Ca2MgCdN2I2 (Cmm2)
functional: DFT (PBEsol)
average distance from Ca to its 2 nearest neighbors: 2.292 Å